DFT results

Task: estimate the rev-vdW-DF2 result for Ta(CH3O)3(NH)* dissociation into Ta(CH3O)3* + NH* on the nitrogen-terminated (10-11) surface of ε-TaN (remark: the saddle has no imaginary mode on a rigid slab).
Answer: Ta-N distance in the transition state (breaking bond) 3.21 Å, net Bader charge on the adsorbate in the transition state -0.77 e and zero-point correction to the forward barrier -0.03 eV